Calculated properties

Formula & Symmetry & Functional & Remark & Formation energy [eV per atom] \\
\hline
Ba$_4$Pd$_4$Li$_3$CdZn$_4$ & R3m & HSE & - & -0.5 \\
K$_3$MnCl$_5$ & I4/mcm & r²SCAN & - & -2.0 \\
Ga$_5$Al$_3$N$_5$As$_3$ & Pm & r²SCAN & - & -0.1 \\
Cs2PF6 & Fm-3m & mBEEF & - & -2.6 \\
MnRh$_2$Ga & Fm-3m & HSE & doubtful: it includes the strain energy of another functional's geometry & -0.8 \\
AgCuFe$_2$O$_4$ & P-6m2 & SCAN+rVV10 & doubtful: it includes the strain energy of another functional's geometry & -1.2 \\
Sc$_4$CoCu$_2$Ga & R-3m & DFT-LDA & doubtful: it includes the strain energy of another functional's geometry & -0.4 \\
RbNa$_2$Au$_3$BiSb & R3m & DFT-LDA & - & -0.3 \\
C$_3$H$_6$Te & P2$_1$/c & DFT-LDA & doubtful: it includes the strain energy of another functional's geometry & 0.0 \\
silver indium sulfide (AgInS$_2$) & Amm2 & r²SCAN & - & -0.5 \\
RbCd$_4$P$_2$Bi & R-3m & mBEEF & - & -0.2 \\
Pb4SnS5 & R-3m & r²SCAN+rVV10 & doubtful: it includes the strain energy of another functional's geometry & -0.7 \\
Cs$_2$SeS$_2$ & Cmc2$_1$ & SevenNet-0 (machine-learned potential) & - & -0.9 \\
Ti$_4$CoNi$_3$Ge$_4$ & I-42m & PET-OMat-S (machine-learned potential) & - & -0.6 \\
LuPo & Fm-3m & HSE & doubtful: it includes the strain energy of another functional's geometry & -0.9 \\
K2CaMn2Te4 & Cm & r²SCAN & - & -1.2 \\
YPdAl$_5$ & P4/mmm & rVV10 & - & -0.5 \\
OsCl$_2$F$_6$ & R-3 & OFR2 & doubtful: it includes the strain energy of another functional's geometry & -1.3 \\
K$_2$CAs$_2$ & C2/m & GGA-PBEsol & - & 0.1 \\
CaAgGa$_3$ & I-4m2 & HSE & - & -0.4 \\
Fe2Rh5Si & Pbam & MACE-MPA-0 (machine-learned potential) & - & -0.3 \\
InGaS$_3$ & R3m & N12 & doubtful: it includes the strain energy of another functional's geometry & -0.4 \\
AgCo$_4$ & I4/m & GGA-PBEsol & - & 0.3 \\
C$_6$Ge$_3$Si$_5$ & R3m & r²SCAN & - & 0.4 \\
BaSrPCl & R3m & r²SCAN & - & -1.9 \\
Li$_4$CoSn$_2$S$_7$ & C2 & MACE-MPA-0 (machine-learned potential) & - & -0.8 \\
ZrRuCoGe & F-43m & HSE & doubtful: it includes the strain energy of another functional's geometry & -0.7 \\
Ag12Ga3Sn & P4/mmm & r²SCAN+D3(BJ) & - & 0.0 \\
BSe & R-3m & rev-vdW-DF2 & - & -0.2 \\
AgSbTe & Pnma & GGA-PBEsol & - & 0.0 \\
Sr$_2$LaWO$_6$ & C2/m & GGA-PBEsol & - & -2.9 \\
Ga$_2$InB$_3$N$_6$ & P-62m & PET-OMat-S+D3(BJ) (machine-learned potential) & - & 0.4 \\